Simulation summary

Calculations on H_i in amorphous InGaZnO4 generated with a cooling rate of 3 K/ps with HSE06 (relaxed in HSE06) (remark: a learned potential made the glass; not checked against measurements; only 11 of 32 sites gave a value; in r2SCAN it would probably ionise first at some sites; a larger cell would probably lower r2SCAN's barrier at most sites) yield a standard deviation over sites of the lowest single-hop barrier, charge -1, from H on metal to a hydroxyl of 0.47 eV.